DFT results

Sc3Zn3C (Fd-3m) by DFT (r2SCAN) -> absorption of a small sphere in water (400 to 700 nm) 18 μm²/μm³, absorption of a small sphere in water (700 to 1350 nm) 5.3 μm²/μm³
TaNiRuPt (Pmmm) by DFT (r2SCAN) -> energy of formation -0.51 eV per atom
ZrTa2NbB4 (Pmm2) by DFT (r2SCAN) -> elastic constant (C11) 524 GPa, elastic constant (C12) 153 GPa, elastic constant (C13) 140 GPa, elastic constant (C22) 484 GPa, elastic constant (C23) 142 GPa, elastic constant (C33) 438 GPa
lithium ditungstate (P-1) by DFT (r2SCAN) -> cohesive energy with spin-orbit coupling 5.85 eV/atom
Cs3OBr (P6_3/mmc) by r²SCAN+rVV10 -> electron mass (in the ab plane) 0.37 m_e, electron mass (along c) 0.39 m_e
Na3TbMo2O6 (C2/m) by r²SCAN+U -> net moment without 4f moments 0.00 μB per formula unit
Sr2Pt3InSi4 (P-4m2) by DFT (r2SCAN) -> states at Fermi level with spin-orbit coupling 0.36 per eV per atom
TlScGeCl6 (P312) by r²SCAN+rVV10 -> electron mass (in the ab plane) 15 m_e, electron mass (along c) 5.3 m_e
Sr5(BO3)3Cl (C222_1) by DFT (r2SCAN) -> nearest neighbours (B–O) 1.37 Å, nearest neighbours (Sr–O) 2.41 Å, nearest neighbours (Sr–Cl) 2.89 Å
CsLiTiSe3 (Cmcm) by r²SCAN+rVV10 -> electron density of states mass 1.4 m_e, effective density of conduction states at 300 K 4.1e+19 per cm³, distance to the next conduction band 0.64 eV, hole mass 0.80 m_e, hole density of states mass 2.3 m_e, effective density of valence states at 300 K 8.6e+19 per cm³
Rb2NaUBr6 (P2_1/c) by r²SCAN+U -> electron mass (at 11° from the normal to the ab plane) 38 m_e
trichlorosulfonium hexachloroantimonate (C2/m) by r²SCAN+rVV10 -> nearest neighbours (S–Cl) 2.00 Å, nearest neighbours (Sb–Cl) 2.35 Å